Computed values

Q: What does PBEsol give for S1 Ti1 in P6̄m2, hexagonal (under uniaxial strain of +2% in the [0001] direction, other dimensions fixed) (remark: doubtful)?
A: The density of electronic states g(E) within roughly 0.2 eV on either side of the Fermi level is 0.183 states/eV per atom.